DFT results

crystal, case, functional, remark, ν̃_harm [1/cm]
(101)-oriented alpha-cristobalite SiO₂ with 4.9 Q3 Si-OH surface sites per nm², "band of the skeletal bend at N bonded to two C, Hf and Si (one mode per cell) at the reacting site after the step Hf-O-H* + SiH(NMe2)3 → Hf-O-SiH(NMe2)2* + HNMe2 (earlier: HfCl4 binds at O-H and loses Cl as HCl, then H2O replaces the grafted group's Cl with OH, releasing HCl (three times)), supercell cross-section 1.6 nm²", rev-vdW-DF2, such values missed their lab check in r2SCAN+rVV10; the product may have lower forms, 409